First-principles data

Compound	Case	Method	Remark	Shortest interfacial H-Ni bond, adsorbate H to substrate Ni [Å]
hydrogen adatom on the clean NiO (100) surface	surface concentration 0.73E14 cm-2	r²SCAN+rVV10	no Hubbard U	1.43
H<sub>2</sub> on clean NiAl(110)	adsorbed as the whole molecule, 1.08 per square nanometre	rev-vdW-DF2	-	1.65
atomic H adsorbed on bare Ni(111)	coverage 1.20 per nm²	vdW-DF2	-	1.73